Calculated properties

We ran DFT-PBEsol on Ca2HfZrP4 (P2/m) (cell parameters taken from Sr2HfZrP4) (remark: without LO-TO splitting) and found that its highest Γ-point phonon frequency is 305 cm-1.

We ran PET-OMAD-S (machine-learned potential) on Sr3Ag2Mg2P4 (P-3m1) (+2% isotropic strain within the (10-10) plane) (remark: without LO-TO splitting) and found that its highest Γ-point phonon frequency is 314 cm-1.